First-principles data

CO2(ads) on clean Ta(110), 0.81 intact molecules per nm²; rev-vdW-DF2 (remark: at best metastable, as a reacted form is lower in r2SCAN+rVV10); shortest bond from adsorbate C to surface Ta 2.16 Å